Calculated properties

Q: What does HSE06 on r2SCAN geometries give for an O atom (bonded to 2 In, 1 Ga and 1 Zn; 3.12 Å from the defect) at interstitial H (charge -1; as a hydroxyl; nearest metals Zn at 2.3 Å, In at 2.5 Å, In at 2.6 Å, In at 2.7 Å and In at 2.9 Å) in amorphous phase of InGaZnO4 (270 K/ps quench) (remark: such values missed their lab check; a learned potential made the glass; metals trap two of the electrons, and in HSE06 such forms are almost never as stable as charge +1)?
A: The ¹⁷O quadrupolar coupling constant C_Q is 2.35 MHz.

Task: estimate the RPBE on r2SCAN+rVV10 geometries result for single Rh atom on freestanding pristine monolayer InSe (remark: not checked against measurements; a trap on the path costs more to leave).
Answer: penetration barrier through the sheet from the landing site 0.61 eV

Task: estimate the rev-vdW-DF2//r2SCAN+rVV10 result for the reaction Sc* + 3 F* + CH4(g) → Sc vacancy + ScF2(CH3)(g) + HF(g) at a top Sc atom (originally bonded to 6 F) on ScF3(100) at its sixfold site (1.62 nm² cell) (remark: r2SCAN+rVV10 missed its lab check on which materials etch; includes a rearrangement of the surface; the vacancy's form may be peculiar to r2SCAN+rVV10).
Answer: overall reaction energy, normalised to the number of atoms removed 6.96 eV

Task: estimate the ωB97M-V//ωB97X-D3(BJ) result for the gas-phase dissociative electron attachment e⁻ + HfF2(NMe2)2 → HfF(NMe2)2⁻ + F (remark: not checked against measurements).
Answer: thermodynamic threshold energy at 0 K 6.64 eV

Task: estimate the transition-state theory on r2SCAN+rVV10 result for the reaction Et2S → C4H9S* + H* (by C-H scission, with the H going to the surface's N; Et2S = diethyl sulfide) on bare TiN(100) (1.16 nm² cell, gas at 10 Pa) (remark: this method missed its lab check on sticking probabilities; with estimated vibrations).
Answer: base-10 logarithm of the Arrhenius A factor for reaction from the adsorbed precursor state in s⁻¹ at 250 °C 14.3 and log10 of the rate constant from the adsorbed state in s⁻¹ at 250 °C 3.7

Q: What does RPBE on rescaled r2SCAN geometries give for a suspended 0.47 nm diameter [010]-oriented nanowire of Ni2Si [Pnma] (6 atoms/cell, cell formula Ni4Si2, 300 K, I ∥ wire axis) (remark: not checked against measurements)?
A: The ballistic conductance G with a rigid -0.2 eV shift of the Fermi level is 3.87 G₀, the ballistic conductance G with a rigid -0.1 eV shift of the Fermi level is 3.99 G₀, the ballistic conductance G with a rigid +0.1 eV shift of the Fermi level is 4.00 G₀ and the ballistic conductance G with a rigid +0.2 eV shift of the Fermi level is 4.00 G₀.

Q: What does r2SCAN meta-GGA give for Ir_i in zinc blende GaAs (total spin moment of 1 μB in the +2 charge state and 2 μB in the +1 charge state) (remark: the spin is unsure; such barriers missed their lab check, and real ones can be far lower)?
A: The classical electron-capture energy barrier from the crossing of the configuration-coordinate curves, initial charge +2 is 1.53 eV, the activation barrier for capture of an electron at charge +2, Marcus model is 1.81 eV and the Marcus barrier for valence-band hole capture by the +1 charge state is 0.00 eV.

Q: What does HSE06 (partly with r2SCAN force constants) + T-matrix and Boltzmann transport give for Mn on C's site in C [Fd-3m] (charge +1, 2 unpaired electrons, no free-carrier scattering, 1e20 defects/cm³) (remark: the same calculation in r2SCAN missed its lab check on dopants that give free carriers; leaves out scattering by the defect's spin or reorientation; from a small supercell, whose images affect the defect strongly)?
A: The lattice thermal conductivity at 300 K with defect scattering from the mass difference only is 756 W m⁻¹ K⁻¹ and the phonon thermal conductivity at 300 K with defect-induced force-constant changes but no mass difference is 829 W m⁻¹ K⁻¹.

Q: What does r2SCAN meta-GGA give for slip by 1/2[1-10] on (111) in ZnSe [F-43m] (in the shuffle set, with 10×10²⁰ free holes per cm³)?
A: The Burgers vector magnitude of the slip is 4.007 angstrom.

Q: What does DFT-LDA give for wurtzite-type GaN with gadolinium substituted on 16.7% of the cation sites ((0001) film, equibiaxial strain 0%, one SQS realization (Ga40Gd8N48), single polarization domain) (remark: the same calculation in r2SCAN+rVV10 missed its lab check)?
A: The substrate-clamped piezoelectric constant d33,f in the out-of-plane direction is 4.41 pm/V.

Task: estimate the r2SCAN meta-GGA result for the Ru vacancy on hcp Ru(10-12) (ideal cut, lowest-energy termination) (remark: this method missed its lab check on pure metals' adatoms; uses lower magnetic states in which it wasn't relaxed).
Answer: barrier height for migration along the [010] direction 1.14 eV, E_f + Em for diffusion parallel to [010] 1.99 eV, migration barrier across [010] 2.15 eV and activation energy for diffusion perpendicular to [010] (sum of formation and migration energies) 3.00 eV

Task: estimate the DFT (PBEsol) result for wurtzite Al0.67Sc0.33N alloyed with Si at 2.08% of the metal sites and C at 2.08% of the non-metal sites (cell and ions relaxed to zero stress, one Al31Sc16SiCN47 SQS cell, single ferroelectric domain) (remark: the same calculation in r2SCAN+rVV10 missed its lab check).
Answer: piezoelectric strain coefficient d33 29.5 pm/V, piezoelectric strain coefficient d31 -10.5 pm/V, piezoelectric strain coefficient d15 -2.5 pm/V and substrate-clamped piezoelectric response d33,f along c 14.63 pm/V